Calculated properties

Crystal & Symmetry & Theory & Remark & Formation energy [eV/atom] \\
\hline
YWN₂ & Pnma, no. 62 & PBEsol & - & -1.27 \\
Sn₈TeS₇ & Cm, no. 8 & rev-vdW-DF2 & - & -0.54 \\
Sc₈As₃PSb₄ & I4/mmm, no. 139 & PBEsol & - & -1.14 \\
Cs₃KIn₆ & I4̄m2, no. 119 & r²SCAN & doubtful: it includes the strain energy of another functional's geometry & -0.29 \\
BaMgAu & P4/nmm & PBEsol & - & -0.54 \\
CsRbFeH₄ & I4̄m2, no. 119 & MACE-MPA-0 (machine-learned potential) & - & -0.01 \\
Hf₂STe₃ & C2/m, no. 12 & PET-MAD-S 1.6 (machine-learned potential) & doubtful: it includes the strain energy of another functional's geometry & -1.20 \\
Cs₂CaZn₂S₄ & C2/m, no. 12 & vdW-DF-C09 & - & -1.61 \\
Na3LiH12Si8O24 & P1 & r²SCAN & - & -2.18 \\
NaF₃ & R3̄m, no. 166 & TPSS & doubtful: it includes the strain energy of another functional's geometry & -1.39 \\
Li3TaNb2Co3Al3 & Cc & r2SCAN+rVV10 & - & -0.13 \\
MoPt₃ & I4/mmm, no. 139 & PET-MAD-S 1.6 (machine-learned potential) & - & -0.27 \\
BaSr₄SnS₆ & C2/m, no. 12 & PBEsol & - & -1.87 \\
InGa2Al2Sb5 & Cm & PET-OMAD-S (machine-learned potential) & - & -0.11 \\
InGa₃ & I4/mmm, no. 139 & PBEsol & - & 0.05 \\
HfZrMo₂O₁₀ & P1̄, no. 2 & r2SCAN+D3(BJ) & - & -2.72 \\
Al4HfZr2C6 & R-3m & PBEsol & - & -0.50 \\
In₃GaP₄ & Pm3̄m, no. 221 & PBEsol & - & -0.01 \\
Ga2Al3N5 & C2/m & PET-OMat-S (machine-learned potential) & - & -0.76 \\
Mg₆Zn₃HgS₂Te₈ & Cm, no. 8 & mBEEF & doubtful: it includes the strain energy of another functional's geometry & -0.80 \\
Ba₃SrTaNbO₉ & P3m1, no. 156 & LDA & doubtful: it includes the strain energy of another functional's geometry & -3.31 \\
TiPtS₄ & I4₁md, no. 109 & mBEEF & doubtful: it includes the strain energy of another functional's geometry & -0.60 \\
BaFeCoP₂ & I4̄m2, no. 119 & PET-OMat-S (machine-learned potential) & - & -0.86 \\
ScAgCuIn & F4̄3m, no. 216 & PET-MAD-S 1.6 (machine-learned potential) & - & -0.31 \\